Rh$_{5}$CuZn$_{2}$B$_{2}$ (P4/mbm, no. 127); r2SCAN; closest Rh–B contact distance: 2.10 angstrom; closest Rh–Cu contact distance: 2.53 angstrom; closest Zn–B contact distance: 2.54 angstrom
BaSc$_{2}$S$_{4}$ (Cmcm, no. 63); r2SCAN; closest Sc–S contact distance: 2.52 angstrom; closest Ba–S contact distance: 3.06 angstrom
CsLiMnSe$_{2}$ (I$\bar{4}$m2, no. 119); r2SCAN+rVV10; closest Li–Se contact distance: 2.55 angstrom; closest Mn–Se contact distance: 2.55 angstrom; closest Cs–Se contact distance: 3.74 angstrom
CoRhGa$_{2}$ (P4/mmm, no. 123); r2SCAN; closest Co–Ga contact distance: 2.56 angstrom; closest Rh–Ga contact distance: 2.56 angstrom
BaMnF6 (Fm-3m); r2SCAN+U; closest Mn–F contact distance: 1.81 angstrom; closest Ba–F contact distance: 2.58 angstrom
Ba$_{3}$Pt$_{7}$B$_{2}$ (R$\bar{3}$m, no. 166); r2SCAN; closest Pt–B contact distance: 2.18 angstrom; shortest Pt–Pt distance: 2.81 angstrom; closest Ba–Pt contact distance: 3.22 angstrom
Ti$_{4}$Pt$_{5}$Zn (P4/mmm, no. 123); r2SCAN; closest Pt–Zn contact distance: 2.69 angstrom; closest Ti–Pt contact distance: 2.74 angstrom
NaAgSnBr$_{4}$ (Imma, no. 74); r2SCAN+rVV10; closest Ag–Br contact distance: 2.64 angstrom; closest Na–Br contact distance: 2.90 angstrom; closest Sn–Br contact distance: 2.95 angstrom
KCdScCl$_{6}$ (P$\bar{3}$1c, no. 163); r2SCAN+rVV10; closest Sc–Cl contact distance: 2.50 angstrom; closest Cd–Cl contact distance: 2.63 angstrom; closest K–Cl contact distance: 3.08 angstrom
LaGaOS2 (Pca21); r2SCAN; closest Ga–S contact distance: 2.17 angstrom; closest La–O contact distance: 2.39 angstrom
La$_{8}$Co$_{2}$In$_{3}$ (Pmn2$_{1}$, no. 31); r2SCAN; shortest Co–Co distance: 2.42 angstrom; closest La–Co contact distance: 2.51 angstrom; closest Co–In contact distance: 2.80 angstrom; shortest La–La distance: 3.31 angstrom; closest La–In contact distance: 3.32 angstrom
Ag2Cr2O7 (C2/m); r2SCAN; closest Cr–O contact distance: 1.63 angstrom; closest Ag–O contact distance: 2.29 angstrom
CdSmB5O10 (#14); r2SCAN; closest B–O contact distance: 1.35 angstrom; closest Cd–O contact distance: 2.21 angstrom; closest Sm–O contact distance: 2.37 angstrom
Zn2In3Ga9 (Immm); r2SCAN; shortest Ga–Ga distance: 2.58 angstrom; closest Zn–Ga contact distance: 2.68 angstrom; closest In–Ga contact distance: 3.07 angstrom
Ag$_{5}$ICl$_{8}$ (I$\bar{4}$m2, no. 119); r2SCAN+rVV10; closest Ag–Cl contact distance: 2.44 angstrom; closest I–Cl contact distance: 2.56 angstrom
Rb2US4 (I4/mmm); r2SCAN+rVV10; closest U–S contact distance: 2.45 angstrom; closest Rb–S contact distance: 3.34 angstrom